Simulation summary

Calculations on As on Al's site in wurtzite AlN in P63mc (neutral, 1e20 defects/cm³) with HSE06 (partly with r2SCAN force constants) + T-matrix and Boltzmann transport (remark: the same calculation in r2SCAN missed its lab check) yield an avg. phonon-defect relaxation rate 1/τ$_{def}$ (f = 2 THz) of 4.1 ns⁻¹, an avg. phonon-defect relaxation rate 1/τ$_{def}$ (f = 3 THz) of 130 ns⁻¹, an avg. phonon-defect relaxation rate 1/τ$_{def}$ (f = 4 THz) of 250 ns⁻¹, an avg. phonon-defect relaxation rate 1/τ$_{def}$ (f = 6 THz) of 120 ns⁻¹, an avg. phonon-defect relaxation rate 1/τ$_{def}$ (f = 8 THz) of 110 ns⁻¹ and an avg. phonon-defect relaxation rate 1/τ$_{def}$ (f = 12 THz) of 120 ns⁻¹.
Calculations on the O vacancy in corundum-type Ga$_{2}$O$_{3}$ (charge state 0, 1×10²⁰ defects per cm³) with HSE06 (partly with r2SCAN force constants) + T-matrix and Boltzmann transport (remark: the same calculation in r2SCAN missed its lab check; the change in the bonds probably reaches beyond the atoms calculated; a lower structure may have been missed; this charge state may not be the stable one) yield an avg. phonon-defect relaxation rate 1/τ$_{def}$ (f = 1.5 THz) of 85 ns⁻¹, an avg. phonon-defect relaxation rate 1/τ$_{def}$ (f = 2 THz) of 6.5 ns⁻¹, an avg. phonon-defect relaxation rate 1/τ$_{def}$ (f = 3 THz) of 33 ns⁻¹, an avg. phonon-defect relaxation rate 1/τ$_{def}$ (f = 4 THz) of 61 ns⁻¹, an avg. phonon-defect relaxation rate 1/τ$_{def}$ (f = 6 THz) of 79 ns⁻¹ and an avg. phonon-defect relaxation rate 1/τ$_{def}$ (f = 8 THz) of 96 ns⁻¹.